DFT results

## SrPdTeO6 (space group P312)
hybrid DFT (HSE06) results
calculated energy gap: 3.54 eV